Calculations on BaScCuSe3 (Cmcm, no. 63) with rev-vdW-DF2 yield a calculated widest gap near the Fermi level of 0.542 eV and a calculated gap between filled and empty levels of 0.542 eV.

Calculations on the (100) surface of Hf4NiGe (I422) (12.9 Å film) with hybrid DFT (HSE06) yield a work function of 2.98 eV.

Calculations on W6Mo (Fmmm, no. 69) with hybrid DFT (HSE06) yield a density of states within about 0.4 eV of the Fermi level of 0.344 states/eV per atom.

With hybrid DFT (HSE06), we obtain for a neutral Zn vacancy in HgZnSTe (I212121) (32-atom cell, from the pure elements) a formation energy of 2.46 eV.

With rMS-RPBEl, we obtain for the (11-20) surface of CsBr (P63/mmc) (12.4 Å film) an ionization energy of 5.01 eV. When CsBr (Pm-3m) is measured, the ionisation energy is 7.29 eV (photoelectric threshold).

Calculations on the (100) surface of Rh2Pd13 (P-1) (9.0 Å film) with DFT (r2SCAN) yield a work function of 4.80 eV.

With MACE-MPA-0 (machine-learned potential), we obtain for Au3GaSn (P21/m, no. 11) a volume of 21.2 Å³ per atom.

Calculations on the (010) surface of Au3O4 (P21/c) (13.6 Å film) with SevenNet-l3i5 (machine-learned potential) yield a surface energy of 0.49 J/m².

Calculations on neutral Au on the In site (Au_In) (next to 1 Ag and 8 Au) in Au6AgIn3 (P21/m, no. 11) (40-atom supercell) with hybrid DFT (HSE06) yield a density of states within about 0.4 eV of the Fermi level of 0.268 states/eV per atom.

Calculations on ordered Zr0.5Ti1.5Si (Fmm2, no. 42) with PET-OMat-S (machine-learned potential) yield a volume of 16.6 Å³ per atom.

Calculations on Ru substituting for Co (site 1 of 4) in Fe8Co7Ni (Fmmm) (1 in 14) with r2SCAN+rVV10 yield a density of states within about 0.4 eV of the Fermi level of 0.568 states/eV per atom, a spin polarisation near the Fermi level of -50.90 %, a net spin moment of the cell of 74.93 μB and a largest spin moment on one atom of 3.124 μB.

With DFT-PBEsol, we obtain for a neutral B interstitial in Ti2W (I4/mmm) (27-atom cell, Ti-rich) a formation energy of 0.13 eV.

Calculations on a (110)-oriented Ga2SiSe surface (I-42d, no. 122) (4.0 Å slab) with HISS yield a calculated band gap of 2.16 eV.

With DFT-PBEsol, we obtain for CrRhPt14 (P4/mmm, no. 123) a lattice constant a of 5.504 Å and a lattice constant c of 7.800 Å.

Calculations on a substitutional I impurity at the S site (I_S) (site 2 of 3) in V5S8 (C2/m, no. 12) (1 out of 16) with DFT (r2SCAN) yield a lattice constant a of 11.43 Å, a lattice constant b of 6.936 Å, a lattice constant c of 8.148 Å, a mean distance from the doped site to its 3 nearest neighbours of 2.745 Å and a change in volume per atom of 6.445 %.

With hybrid DFT (HSE06), we obtain for a (11-20)-oriented ordered V2In0.5Ga0.5C surface (P-6m2, no. 187) (7.4 Å slab) a calculated band gap of 0.00 eV.

Calculations on Mg2Fe3P (R-3m) with PBEsol+DMFT (remark: not the ground state) yield a largest lasting moment of a d shell in the paramagnet of 1.341 μB and a largest instantaneous moment of a d shell of 2.081 μB.

With r2SCANh, we obtain for a neutral Sb vacancy (next to 4 Ga) in InGa4AlSb6 (P2) (24-atom cell) a net spin moment of the cell of 1 μB and a largest spin moment on one atom of 0.103 μB.

Calculations on a substitutional As impurity at the Si site (As_Si) in Ba3Ge2Si2 (Immm, no. 71) (1 out of 10) with DFT-PBEsol yield a density of states within about 0.4 eV of the Fermi level of 0.557 states/eV per atom.

Calculations on K3ZnF6 (I4/m) with DFT (r2SCAN) yield a lattice constant a of 6.013 Å and a lattice constant c of 8.950 Å.

Calculations on neutral Bi on the Ga site (Bi_Ga) in In6GaBi (P4/mmm, no. 123) (32-atom supercell) with hybrid DFT (HSE06) yield a density of states within about 0.4 eV of the Fermi level of 0.442 states/eV per atom.

With hybrid DFT (HSE06), we obtain for Ag substituting for Pd in Zr2PtPdAl2 (P-6m2) (1 in 6) (remark: doubtful: the cells may differ in a second way, such as a distortion that only some of them made, so their differences needn't come from the stated change) a density of states within about 0.4 eV of the Fermi level of 0.536 states/eV per atom.

With DFT-PBEsol, we obtain for Mn2FeCo (I-4m2) (remark: doubtful) a formation energy of -0.04 eV per atom.

With r2SCAN+SOC, we obtain for Ti5In2Sb (I4/mmm, no. 139) a density of states within about 0.2 eV of the Fermi level of 0.803 states/eV per atom.

Calculations on a (010)-oriented Bi2InO4F surface (C2/m, no. 12) (6.8 Å slab) with r2SCAN+D3(BJ) yield an electron affinity of 3.77 eV.

With DFT (r2SCAN), we obtain for the (010) surface of Co2PtNi4 (Imm2) (5.2 Å film) a magnetic moment of 1.06 μB per atom.

With HSE03, we obtain for a slab model of the (111) surface of CoPt3 (approximately 11 Å thick, with Ti on the outermost Co sites) a calculated band gap of 0.00 eV.

With hybrid DFT (HSE06), we obtain for a neutral interstitial Cu atom (Cu_i) in Cs2TaOCl5 (I4mm, no. 107) (36 atoms per supercell, pure elements as reference) (remark: doubtful: it includes the strain energy of another functional's geometry) a formation energy of 1.96 eV.

With DFT-PBEsol, we obtain for a slab model of the (010) surface of CaIr2B2 (approximately 9 Å thick, with Sr on the outermost Ca sites) a density of states within about 0.2 eV of the Fermi level of 0.416 states/eV per atom.

Calculations on a substitutional Cr impurity at the Nb site (Cr_Nb) (5-fold site) in γ-Nb4N3 (I4/mmm, no. 139) (1 out of 20) with DFT (r2SCAN) yield a density of states within about 0.4 eV of the Fermi level of 0.377 states/eV per atom, a spin polarisation near the Fermi level of -1.02 %, a net spin moment of the cell of 2.239 μB and a largest spin moment on one atom of 2.475 μB.

Calculations on Ru substituting for Co (9-fold site) in HfCoAl (P31m) (1 in 9) with hybrid DFT (HSE06) yield a density of states within about 0.4 eV of the Fermi level of 0.488 states/eV per atom.

Calculations on a (001)-oriented La3Zn2 surface (I4/mmm, no. 139) (9.5 Å slab) with hybrid DFT (HSE06) yield a work function of 2.69 eV.